First-principles data

Sc2CrPd9 (space group P4/mmm) was studied in r2SCAN meta-GGA, where its stiffness matrix element C11 equals 202 GPa, its stiffness matrix element C12 equals 140 GPa, its stiffness matrix element C13 equals 139 GPa, its stiffness matrix element C33 equals 204 GPa, its stiffness matrix element C44 equals 87.5 GPa and its stiffness matrix element C66 equals 91.0 GPa.

Within r2SCAN+U, BaCaVF₇ (space group P2₁/c) is found to have a stiffness matrix element C11 of 73.8 GPa, a stiffness matrix element C12 of 49.5 GPa, a stiffness matrix element C13 of 37.5 GPa, a stiffness matrix element C22 of 88.0 GPa, a stiffness matrix element C23 of 38.8 GPa and a stiffness matrix element C33 of 99.6 GPa.